Crystal & Space group & Method & Result \\
\hline
CrMnTl2Cl6 & I4/mmm & r2SCAN+rVV10 & largest site-resolved magnetic moment 4.30 μB; spontaneous magnetization 0.00 T; FM stabilisation energy against the most favourable competing order -12.2 meV per magnetic atom \\
Heusler Ni2MgSb & - & PBE & net spin moment 0.00 μB per atom \\
PbAuCs3Ge3 & Pmm2 & HSE06 & computed electronic band gap 0.96 eV \\
NiFe2TcO6 & R3 & r2SCAN+U & largest site-resolved magnetic moment 3.88 μB; spontaneous magnetization 0.56 T; FM stabilisation energy against the most favourable competing order -208 meV per magnetic atom \\
SrCaTe2 & Pnma & PBE & density 4.48 g/cm³; energy relative to competing phases 33 meV/atom; cohesive energy per atom 3.76 eV atom⁻¹ \\
NbTaK2Se6 & Cm & r2SCAN & net spin moment 0.00 μB per atom \\
VMnCuO4 & Cmcm & PBE & largest site-resolved magnetic moment 3.94 μB; spontaneous magnetization 0.00 T; FM stabilisation energy against the most favourable competing order -37 meV per magnetic atom \\
PdAg2Br6 & P-31c & r2SCAN & net spin moment 0.00 μB per atom \\
spinel cobalt orthotitanate & Fd-3m & HSE06 & computed electronic band gap 3.36 eV \\
cristobalite-like boron phosphate & - & diffusion Monte Carlo on cohesion (with LDA's fixed nodes, against r2SCAN) & DMC correction to the cohesive energy 0.00 eV atom⁻¹ \\
ZnMgS2 & I-42d & PBE & computed direct band gap 2.68 eV \\
HfMgTl2S4 & C2/c & HSE06 & computed direct band gap 1.69 eV \\